DD-RSH-CAM predicts that the chromium interstitial in rhombohedral yttrium oxide fluoride (remark: a lower state may be missing; less sure for a partly filled d or f shell; a charge may not be stable; the carriers may be the host's own; the host's gap may be too wide; this method missed its lab check) has a transition level ε(0/−) measured from the VBM of 7.31 eV and a transition level ε(0/−) measured down from the CBM of 1.21 eV.
r²SCAN predicts that an O atom (bonded to 4 Zn; 3.88 Å from the defect) at interstitial H (charge -1; as a hydroxyl; nearest metals Zn at 2.4 Å, Ga at 2.4 Å, Zn at 2.5 Å, Zn at 2.7 Å and Zn at 2.7 Å) in a-GaZnO (Ga:Zn = 1:5) (remark: such values missed their lab check; a learned potential made the glass; metals trap two of the electrons, and in HSE06 such forms are almost never as stable as charge +1; includes a lasting rearrangement of the glass) has a ¹⁷O QCC (C_Q) of 1.61 MHz and an EFG tensor asymmetry of 0.64.
optB86b-vdW on r2SCAN geometries predicts that vacancy-mediated migration of manganese in vanadium(III) nitride (VN) (P-6m2) (replacing nitrogen, with a nitrogen-site vacancy as its partner) (remark: not checked against measurements) has a solute–vacancy binding energy (positive = attractive) of 0.45 eV.
HSE06 ΔSCF on r2SCAN+rVV10 geometries predicts that an O atom (in O4Ru; bonded to Ru, and to Ga of the surface) of reacted RuO4 (split into O3Ru (on Ga and N) and O (on Ga)) on bare GaN(10-10) (coverage 1.01 per nm²) (remark: its lab check passed, but had no case like this; other products may be lower; less sure, as electrons probably drifted into a level that the hole pulls down) has an O 1s binding energy (referenced to the vacuum level of the adsorbate-free surface, calibrated to one measured line) of 535.26 eV.
LAK ΔSCF on r2SCAN geometries gives an O atom (neighbours In at 2.02 Å (which has 5 O), In at 2.03 Å (6 O), Zn at 2.09 Å (5 O); 3.99 Å from the defect) at an O vacancy (charge +2; the missing O was bonded to 4 In; nearest metals In at 2.0 Å, In at 2.6 Å, In at 2.6 Å, In at 2.7 Å and In at 3.6 Å) in amorphous In-Ga-Zn oxide (In:Ga:Zn = 4:1:1) (remark: not checked against measurements; a learned potential made the glass; includes a lasting rearrangement of the glass; without the cell's charged background, about 0.2 eV higher per unit of positive charge) a ΔBE(O 1s) relative to the O mean in the defect-free film of -0.76 eV.
PBEsol gives amorphous-phase Ti<sub>60</sub>Si<sub>15</sub>C<sub>25</sub> (melt-quench model) (remark: some light atoms bonded to each other; a learned potential made the glass) a typical Si–Si NN distance of 2.78 angstrom, a typical nearest-neighbor distance d<sub>NN</sub> from Si sites to C atoms of 3.15 angstrom, a typical nearest-neighbor distance d<sub>NN</sub> from Si sites to Ti atoms of 2.52 angstrom, a typical C–C NN distance of 2.87 angstrom, a typical nearest-neighbor distance d<sub>NN</sub> from C sites to Ti atoms of 2.05 angstrom and a typical Ti–Ti NN distance of 2.74 angstrom.
PBEsol on HSE06 geometries predicts that a defect pair of a substitutional magnesium impurity at the silicon site and a substitutional sulfur impurity at the oxygen site in low quartz (silicon(IV) oxide) (charge +1, spin 1/2, about C1 symmetry, nucleus: Si with 3 O at 1.59 to 1.61 Å and 1 S at 2.32 Å, 2.32 Å from the atom with the most spin) (remark: this charge is never the stable one; the isotropic part lacks core polarization) has a Si-29 contact hyperfine constant of 13.3 MHz and a ²⁹Si anisotropic hyperfine parameter b (with A∥ = a + 2b) of -0.95 MHz.
r2SCAN-D4/SMD//B3LYP-D4 gives the aqueous cleavage of the Si-H bond of Si(OSiH3)2(SiH3)-H (a cluster model of silicon's native oxide) by F⁻ with NH4⁺ (3 further explicit waters, etchant at 1 mol/L, its parts already together, associative path) (remark: this method missed its lab check; the change with temperature is unreliable) a log₁₀(k<sub>TST</sub>/s⁻¹) per bond (80 °C, [preassociated etchant] = 1 M) of 4.2.
r2SCAN+rVV10 predicts that the reconstructed clean β-Si<sub>3</sub>N<sub>4</sub>(0001) surface after adsorption of 6.0 HF molecules per nm² (in-plane supercell area: 1.50 nm2) (remark: a rebuilt layer, which a real surface needn't reach) has a valence band maximum of the slab's upper half relative to vacuum of -6.25 eV and a LUMO energy of the top half of the slab with respect to the vacuum level of -0.93 eV.
r2SCAN+rVV10 gives an I atom (bonded to Si) of intact adsorbed SiH2I2 on Si(100)-(2×1), with one NH2 and one H on each dimer, and every NH2 on the same side of the row (coverage 0.85 per nm²) (remark: at best metastable, as a reacted form is lower) an interatomic distance between bonded I and Si atoms of 2.50 angstrom and a perpendicular height above the outermost heavy atom of the adsorbate-free substrate of 2.2 angstrom.
rev-vdW-DF2 predicts that CH<sub>4</sub> on CH<sub>3</sub>-precovered Ru(10-15) (7.4 CH<sub>3</sub>/nm²) (periodic surface cell of 1.35 square nanometres) has a net Bader charge of the adsorbate of -0.01 e, a Δφ on adsorption of -0.03 eV and a top harmonic vibrational frequency of the adsorbed species of 3054 cm^-1.
PBE0-D3(BJ)/SMD//B3LYP-D4 gives the aqueous cleavage of the Si-Si bond of Si(OH)3-SiH2SiH3 (a cluster model of silicon) by water (3 further explicit waters, in pure water, associative path) (remark: this method missed its lab check) an effective activation Gibbs energy at 25 °C (maximum rise above the lowest preceding minimum, reactants included) of 85.3 kJ mol⁻¹ and a log10 k (Eyring, per bond, k in s⁻¹, 25 °C, pure water) of -2.2.
RPBE//rev-vdW-DF2 gives the reaction Co(CO)<sub>3</sub>(NO)* → Co(CO)<sub>3</sub>* + NO* on the Co/Si termination of CoSi(100) precovered by H at 12.8 per nm² (periodic surface cell of 1.17 square nanometres) (remark: the layer rearranges into a higher form than its reference, and a lower one may exist; an adsorbed state may be short-lived; it may split as it lands; only an estimate, as no saddle converged; further bonds break past the saddle; the reactant is unbound in this method, so this means little) an activation barrier relative to the adsorbed reactant of 0.74 eV.
DD-r2SCAN predicts that Sr on Al's site in wurtzite AlN (P63mc) (net spin 2 μB at charge +1 and 1 μB at charge 0) (remark: such barriers missed their lab check, and real ones can be far lower) has a Marcus barrier height for hole trapping at the defect with charge 0 of 0.05 eV.
rev-vdW-DF2 predicts that a 5-atom Nb cluster on the bare, p(2×2)-reconstructed Ge(100) surface with buckled dimers (unreacted on the surface) (remark: the same calculation in r2SCAN+rVV10 missed its lab check; may include a change of the surface itself; an atom lies within the surface; rests on an intact structure that is metastable against reacting with the surface; the flat form isn't level) has a relative energy of the upright or heaped isomer with respect to the flat-lying isomer of -1.60 eV.
ωB97M-V/C-PCM//B3LYP-D4 predicts that the aqueous cleavage of the Si-O bond of SiF3-OSi(OH)3 (a cluster model of SiO2) by OH⁻ (no further explicit waters, etchant at 1 mol/L, associative path) (remark: this method missed its lab check; the change with temperature is unreliable; with so few waters the barrier may be far off) has a per-bond log10 TST rate (rate in s⁻¹) for 1 M etchant at T = 80 °C of -0.6.
RPBE predicts that Bi at the Σ9 (111)/(-1-15)[1-10] ATGB of fcc Cu (solute coverage of one atom per 1.00 nm²) (remark: only its sign in r2SCAN was checked against measurements) has a solute-induced change in the work of separation per solute atom in the Rice-Wang model, solute staying where cleavage leaves it (negative = embrittling) of -1.35 eV.
RPBE on r2SCAN+rVV10 geometries predicts that a wurtzite-structured Al<sub>0.86</sub>B<sub>0.14</sub>N(0001) thin film with molybdenum-terminated MoN(0001) top and bottom electrodes shorted together (film 8 cation planes thick, ordered alloy with zigzag chains of the rarer cation, NiAs-type MoN electrodes strained to fit it, single polarization domain) (remark: not checked against measurements; the electrode is strained by up to 6.4%; an interface reacted) has an E<sub>z</sub> in the film (+z along the out-of-plane polarization) of 1.1 MV/cm.
RPBE ΔSCF on r2SCAN+rVV10 geometries predicts that a Cl atom (bonded to Ti of the surface; one of 2 alike) of the adsorbed product of the step TiCl3* → TiCl2* + Cl* (earlier: TiCl4 dissociates at its bond to Cl) on bare TiN(100) surface (0.86 nm⁻² coverage) (remark: not checked against measurements; the product may have lower forms) has a ΔBE(Cl 2p3/2) vs. Cl bonded to Ti in TiCl<sub>4</sub>(g) (adsorbate-free surface work function Φ added) of -5.35 eV.
HSE06 ΔSCF on r2SCAN+rVV10 geometries predicts that a surface O atom (bonded to 2 H and 2 La; donating 2 H bonds to O; 0.3 Å above the adsorbate-free surface's top heavy atom) beside reacted HBr (split into Br (on La) and H (on O)) on hydroxylated hexagonal La<sub>2</sub>O<sub>3</sub>(0001) (10.0 OH/nm²) (0.83 nm⁻² coverage) (remark: its lab check passed, but had no case like this; one of several forms of this termination; the surface is metastable, as it has a lower form; the substrate's O line converged slowly; other products may be lower; a little less sure, as it converged slowly) has an O 1s core-level shift with respect to the substrate line of 4.19 eV.
ωB97M-V/SMD//B3LYP-D4 gives the aqueous cleavage of the Si-Si bond of SiF3-SiH3 (a cluster model of silicon) by OH⁻ with N(CH3)4⁺ (3 further explicit waters, etchant at 1 mol/L, its parts already together, associative path) (remark: this method missed its lab check) an effective activation Gibbs energy at 25 °C (maximum rise above the lowest preceding minimum, reactants included) of 75.7 kJ mol⁻¹ and a log₁₀(k<sub>TST</sub>/s⁻¹) per bond (25 °C, [preassociated etchant] = 1 M) of -0.5.
ωB97M-V/SMD//B3LYP-D4 gives the first intermediate in the aqueous cleavage of the Si-C bond of SiF3-CH2Si(OH)3 (a cluster model of SiC or SiCO) by F⁻ (3 further explicit waters, etchant at 1 mol/L, associative path; at this point: adduct) a WBI(Si–C_leaving) of 0.73, a net atomic charge of the silicon centre from intrinsic atomic orbitals of 1.92 e, a q<sub>IAO</sub>(leaving C) of -1.20 e and a Wiberg index of the Si–O bond just formed of 0.68.
r²SCAN predicts that the oxygen interstitial in zincblende indium monophosphide (net charge 0, C1 with pseudo-Cs symmetry) (remark: the defect has a further local mode, which wasn't calculated) has a length of the O–P bond at the defect center in a supercell of 64 lattice sites with single-k-point sampling of 1.583 angstrom and a net μ<sub>spin</sub> of 0 Bohr magnetons.
r2SCAN ΔSCF on r2SCAN+rVV10 geometries predicts that a surface Al atom (bonded to 4 O, and to O of the adsorbate; 1.8 Å below the adsorbate-free surface's top heavy atom) beside intact adsorbed BuPO3H2 on am-Al<sub>2</sub>O<sub>3</sub> with a surface OH concentration of 7.2 per nm² (0.45 nm⁻² coverage) (remark: its lab check passed, but had no case like this; one small patch, and a learned potential made the glass; the surface is metastable, as it has a lower form) has an Al 2p3/2 core-level shift with respect to the substrate line of 0.64 eV, an Al 2p3/2 CLS in the initial-state approximation, relative to the substrate peak of 0.49 eV and an Al 2p3/2 core-level shift from the substrate line (final-state part only) of 0.15 eV.